When tetragonal SrSi2 is calculated with r2SCAN+SOC (remark: The undoped crystal's own electrons and holes change the coefficient by 10 μV/K or more up to 10²¹ per cm³ at 300 K, up to 10²¹ at 600 K and up to 10²¹ at 900 K, and the second set's often at heavier doping and lower temperature too. Those values, of which some even have their sign reversed, hang on the overlap, and on giving electrons and holes the same relaxation time. r2SCAN can close a real gap. HSE06 gives these bands no gap), the undoped conductivity over relaxation time (a, 300 K) is 320 ×10¹⁸ per Ω m s, the undoped conductivity over relaxation time (a, 600 K) is 320 ×10¹⁸ per Ω m s, the undoped conductivity over relaxation time (a, 900 K) is 330 ×10¹⁸ per Ω m s, the undoped conductivity over relaxation time (c, 300 K) is 170 ×10¹⁸ per Ω m s, the undoped conductivity over relaxation time (c, 600 K) is 170 ×10¹⁸ per Ω m s and the undoped conductivity over relaxation time (c, 900 K) is 170 ×10¹⁸ per Ω m s.
When Hg4OF6 [P63mc] is calculated with r2SCAN, the mean on site force constant (Hg) is 138 N/m, the mean on site force constant (O) is 197 N/m and the mean on site force constant (F) is 61 N/m.
When Ge1 Lu1 Na1 O4 [Pnma] is calculated with r2SCAN, the electron Frohlich coupling is 1.96, the electron polaron binding is 127 meV, the electron polaron mass is 0.61 m_e, the hole Frohlich coupling is 6.95 and the mean longitudinal polar phonon is 63 meV.
When Ca1 Mg2 O6 Te1 [R3] is calculated with r2SCAN, the vibrational free energy (50 K) is 72 meV/atom, the vibrational free energy (100 K) is 71 meV/atom, the vibrational free energy (200 K) is 65 meV/atom, the vibrational free energy (298 K) is 51 meV/atom, the vibrational free energy (600 K) is -25 meV/atom and the vibrational free energy (1000 K) is -181 meV/atom.
When O1 Sc2 Se2 [C2/m] (at T = 300 K) is calculated with r2SCAN, the frequency below which heat is carried (50%) is 60 cm-1 and the frequency below which heat is carried (90%) is 167 cm-1.
We ran r2SCAN on B3 H12 K1 Zn1 [R3] (remark: signs depend on the cell's orientation) and found that its second-harmonic coefficient (d11) is 0.68 pm/V, its second-harmonic coefficient (d22) is 0.17 pm/V, its second-harmonic coefficient (d33) is -0.12 pm/V and its second-harmonic coefficient (d31) is -0.04 pm/V.
We ran HSE06+SOC on electrons as charge carriers in B2 O5 Pb2 [P1] and found that its Seebeck coefficient at 600 K (doping 1e+18 per cm³) is -632 μV/K, its Seebeck coefficient at 600 K (doping 1e+19 per cm³) is -434 μV/K, its Seebeck coefficient at 600 K (doping 1e+20 per cm³) is -242 μV/K and its Seebeck coefficient at 600 K (doping 1e+21 per cm³) is -77 μV/K.
We ran r2SCAN on Ga1 Ge1 H1 Sr1 [P3m1] and found that its rms displacement at 298 K (Sr, c) is 0.107 Å, its rms displacement at 298 K (Sr, perpendicular to c) is 0.097 Å, its rms displacement at 298 K (Ga, c) is 0.098 Å, its rms displacement at 298 K (Ga, perpendicular to c) is 0.089 Å, its rms displacement at 298 K (Ge, c) is 0.106 Å and its rms displacement at 298 K (Ge, perpendicular to c) is 0.086 Å.
When Sr2MnAsO6 [I4/m] is calculated with r2SCAN+U, the highest phonon frequency is 757 cm-1, the mean phonon frequency is 329 cm-1, the Debye temperature of the mean phonon frequency is 630 K, the widest phonon gap is 6 cm-1, the zero point energy is 61.1 meV/atom and the isochoric specific heat at 298 K is 0.494 J/(g K).
When zinc-blende ZnTe is calculated with r2SCAN+SOC, the undoped Seebeck coefficient with scattering by density of states (900 K) is -874 μV/K.
We ran r2SCAN on Nb1 Pd1 Si1 [Pnma] and found that its resistivity at 300 K is 77.0 μΩ cm.
We ran r2SCAN and r2SCAN+rVV10 on Au2 Ca1 Ge1 S2 Se2 [C2] (remark: signs depend on the cell's orientation) and found that its ions' part of the Pockels coefficient (r12) is 0.32 pm/V, its ions' part of the Pockels coefficient (r41) is 1.10 pm/V, its ions' part of the Pockels coefficient (r63) is -0.98 pm/V, its ions' part of the Pockels coefficient (r43) is -0.12 pm/V, its ions' part of the Pockels coefficient (r32) is -0.07 pm/V and its ions' part of the Pockels coefficient (r22) is -0.05 pm/V.